Calculated properties

1. In7AlSb8 (F-43m): r2SCAN bulk modulus B$_{0}$ 45 GPa
2. SnAg$_{3}$P$_{7}$ (P2$_{1}$/m, monoclinic): HSE06 with spin-orbit coupling where it matters, at 300 K HSE06 hole DOS mass 1.15 mₑ
3. AlNaSi$_{2}$O$_{6}$ jadeite: G₀W₀@r²SCAN theoretical E$_{g}$ (G0W0) 9.24 eV
4. ScLaSrO$_{4}$ (Cmc2$_{1}$, orthorhombic), (111) face: r2SCAN surface energy σ 1.1 J/m^2
5. Co$_{5}$Fe$_{3}$ (Cmmm, orthorhombic), compare: elements: LDA V$_{LDA}$ 10.45 Å^3/atom, E$_{f}$ (LDA) 0.112 eV/atom, maximum local magnetic moment (LDA) 2.55 μB
6. W$_{13}$Ti$_{3}$ (Pm$\bar{3}$m, cubic), (100) face: r2SCAN surface energy σ 3.8 J/m^2
7. ZrLa$_{4}$N$_{4}$ (R$\bar{3}$m, rhombohedral), (10$\bar{1}$7) face: r2SCAN WF 2.5 eV
8. Zr$_{2}$N (P$\bar{3}$m1, trigonal), (01$\bar{1}$3) face: r2SCAN WF 3.4 eV
9. ZnNdRbSe$_{3}$ (Cmcm, orthorhombic), (041) face: r2SCAN surface energy σ 0.4 J/m^2
10. Gd$_{2}$CuO$_{4}$ (gadolinium copper oxide) (I4/mmm, tetragonal): r2SCAN formation energy -2.9 eV/atom
11. NbSiSb (P4/nmm, tetragonal): PBEsol calculated density 7.51 g cm⁻³, signed distance to the hull of all other phases (positive above) -26 meV atom⁻¹, density of states at the Fermi level 0.17 per eV per atom
12. InTe$_{3}$ (P2$_{1}$/m, monoclinic): r2SCAN formation energy -0.2 eV/atom